Simulation summary

α-cristobalite SiO2(101) with 4.9 single silanols per nm², band of the O-H stretch of weakly hydrogen-bonded OH2 bonded to Y (one mode per cell) at the reacting site after the step Y-O-H* + HfCl4 → Y-O-HfCl3* + HCl (earlier: YCp3 binds at O-H and loses Cp as CpH, then H2O replaces the grafted group's Cp with OH, releasing CpH (twice)), 1.6 nm² cell by DFT-PBEsol (remark: not checked against measurements; another conformer than in r2SCAN+rVV10; one OH had gained or lost an atom beforehand, which the equation doesn't show; the product may have lower forms) => infrared intensity I_⊥ (per cell, field perpendicular to the surface plane) 1.7 km/mol